First-principles data

At the SevenNet-l3i5 (machine-learned potential) level, the (10-10) surface of Ti2GaC MAX phase in P63/mmc (13.2 Å film) shows an E_surf of 2.05 J/m2. At the HSE level, a (001)-oriented surface of La₂PtPd₂ in Immm, orthorhombic (t_film = 4.0 Å) (remark: doubtful: it includes the strain energy of another functional's geometry) shows an E_surf of 1.55 J/m2. At the HSE level, the (010) surface of K2CdO2 in Pbcn (12.3 Å film) shows an E_surf of 0.59 J/m2. According to AM05, the (100) surface of Nb5Bi in Cmmm (6.9 Å film) (remark: doubtful: it includes the strain energy of another functional's geometry) has an E_surf of 2.00 J/m2.